## OH-terminated amorphous SiO2 (4.1 OH nm⁻²), reaction [C7H18NO2Si]* + Ru(tmm)(CO)3 → [C7H18NO2Si]Ru(tmm)(CO)2* + CO (Ru(tmm)(CO)3 = tricarbonyl(trimethylenemethane)ruthenium) at a full inhibitor layer of (3-aminopropyl)triethoxysilane (bound by APTES + H* → SiC7H18NO2* + C2H6O; 1.4 per nm²), less one molecule per cell,, cell footprint 1.45 nm², gas pressure set to 10 Pa
transition-state theory on optB88-vdW//r2SCAN+rVV10 results
remark: not checked against measurements; an unconfirmed saddle; one patch of a glass that a learned potential made; the slab has a lower form; with estimated vibrations
log10 k_fwd (k_fwd in s⁻¹, adsorbed reactant) at 250 °C: -9.6